Computed values

With PET-OMat-S (machine-learned potential), we obtain for a neutral S-on-Pb antisite in SnPbSSe (P21/m, #11) (relative to the pure elements, supercell of 32 atoms) an E_f of 2.27 eV.

Calculations on Zn4Cr3Hf5N4 (Cm, #8) with MACE-MPA-0 (machine-learned potential) (remark: doubtful: the cell and its end members may not have kept one structure) yield a ΔH_mix relative to Cr2ZnN (P63/mmc) and Hf2ZnN (P63/mmc) of 19.75 meV per atom.